DFT results

According to PET-OMAD-S (machine-learned potential), a (110) slab of AlCuHfIr (space group F-43m) (thickness t = 11.0 Å) has a surface energy per unit area of 1.70 J m-2.
At the PBEsol level, the (100) surface of Hf2Rh2In (space group P4/mbm) (11.3 Å film) shows a surface energy per unit area of 1.91 J m-2.